## HfNiSi$_{4}$ (space group P2/c), pressure: 12 GPa
PBEsol results
volume: 13.0 Å³/atom

## BaPbZrHfO$_{6}$ (space group P4mm)
SevenNet-0 (machine-learned potential) results
formation energy: -2.92 eV/atom

## MgSc$_{7}$ (space group P$\bar{6}$m2), (0001) in-plane biaxial strain of -2.4%
LDA results
volume: 21.7 Å³/atom

## YRh$_{2}$Si$_{2}$ (space group I4/mmm)
r2SCAN results
computed band gap: 0.00 eV

## In$_{3}$Ga$_{2}$AlAs$_{6}$ (space group P3m1)
PET-OMat-S+D3(BJ) (machine-learned potential) results
elastic constant C44: 24.51 GPa
Poisson's ratio (Hill average): 0.291
Vickers hardness (empirical estimate): 4.386 GPa
longitudinal speed of sound in a polycrystal: 4.362 km/s
transverse speed of sound in a polycrystal: 2.370 km/s
elastic Debye temperature: 266.7 K

## CdZnS$_{2}$ (space group Ima2), (100) in-plane biaxial strain of -4.5%
HSE06@PBE results
computed band gap: 2.39 eV

## rocksalt cesium bromide
HSE06 results
computed smallest direct gap: 5.370 eV
measured: CsBr (CsCl type, Pm-3m): band gap 7.3 eV (mostly low-temperature values)

## SnGeF8 (space group C2/m)
PBE+D3(BJ) results
shortest distance from Sn to its first shell of neighbours: 1.893 Å
longest distance from Sn to its first shell of neighbours: 2.084 Å